Crystal	Space group	System	Method	Remark	Largest on-site spin moment [Bohr magnetons]
PtAcI	-	neutral antisite iodine on the platinum sublattice (I_Pt) in a sheet, calculated in a cell of 24 atoms	GAM	-	0.050
GdBaO3 (10-10)	R-3c	3.6 Å thick film	HSE06	-	6.871
manganese(II) hexafluorotitanate (001)	Fm-3m	4.0 Å thick film	PBEsol	-	4.221
MnBa2O3	C2/c	-	r2SCAN+rVV10	not the ground state	4.007